When a sheet of MoReS4 (+0.8% biaxial strain in its plane) is calculated with DFT-LDA, the work function is 4.70 eV.
When an atomically thin sheet of indium monoantimonide is calculated with r²SCAN, the work function is 4.63 eV.
We ran HSE on an atomically thin sheet of Mn$_{2}$AsPS$_{6}$ (under an in-plane biaxial strain of +3%) (remark: doubtful) and found that its work function is 6.17 eV.
When a sheet of Au2Te2Se (on the lattice of Bi2Te2Se) is calculated with DFT-LDA, the work function is 5.04 eV.
When a sheet of TaS2 is calculated with r²SCAN, the work function is 5.09 eV.
We ran GGA-PBEsol on an atomically thin sheet of WCrO$_{6}$ (remark: doubtful) and found that its work function is 7.32 eV.
We ran GGA-PBEsol on an atomically thin sheet of SrSbSe$_{2}$F and found that its work function is 4.83 eV.
We ran PW91 on an atomically thin sheet of NbSnSe$_{4}$ (remark: doubtful) and found that its work function is 5.38 eV.
We ran GGA-PBE on an atomically thin sheet of titanium(IV) selenide and found that its work function is 5.35 eV.
When an atomically thin sheet of Re$_{2}$SSe$_{3}$ (at the lattice parameters of W$_{2}$SSe$_{3}$) is calculated with GGA-PBEsol (remark: doubtful), the work function is 4.34 eV.
When a sheet of In2Te3 is calculated with r2SCAN+D3(BJ), the work function is 5.51 eV.
We ran GGA-PBEsol on a sheet of TiSnSe2Te2 (remark: doubtful) and found that its work function is 5.03 eV.
We ran DFT-LDA on a sheet of Ga2Se2Te (on the lattice of Sb2Se2Te) (remark: doubtful) and found that its work function is 5.63 eV.
When a two-dimensional crystal of HfTaS2Te2 (strained +0.5% along both in-plane axes) is calculated with r²SCAN, the work function is 4.68 eV.
When an atomically thin sheet of HfZrSn$_{2}$Se$_{8}$ (uniaxial strain of +2.4% in the sheet plane, transverse to the shortest primitive vector, no Poisson relaxation) is calculated with GGA-PBE, the work function is 5.80 eV.
When an atomically thin sheet of iron monoselenide is calculated with PW91+SOC (remark: doubtful), the work function is 4.43 eV.